Compound & Symmetry & System & Method & Remark & Electron-wind coefficient K = Z*_wind ρ for current along the jump (negative for a push along the electron flow) [μΩ·cm] \\
\hline
W & Im-3m & hop of a single V impurity into an adjacent W vacancy, 2.74 Å jump with fractional vector 0.5, 0.5, 0.5 & PBEsol + a wind-force scattering model & the same calculation in r2SCAN missed its lab check; the calculated sign isn't robust; its sign is often wrong in transition metals & 48 \\